First-principles data

compound, space group, case, experiment, method, remark, WF [eV]
C40 CrSi2 (0001) surface, -, 6.3 Å thick film, CrSi2 (P6222): work function = 3.9 eV (approximate mid-value of reported values), GGA-PBEsol, -, 4.32
LiCrRu2 (110) surface, "Fm-3m, No. 225", 4.1 Å thick film, -, r²SCAN, doubtful, 4.25
HfTaSe4, -, "nanosheet, with -3% equibiaxial strain applied in the sheet plane", -, r²SCAN, -, 4.87
CoAg, -, "(11-20)-oriented film, slab thickness ca. 8 Å, Miller indices {110} in the underlying cubic lattice, Ru substitution at the outermost Ag positions", -, LDA, -, 4.60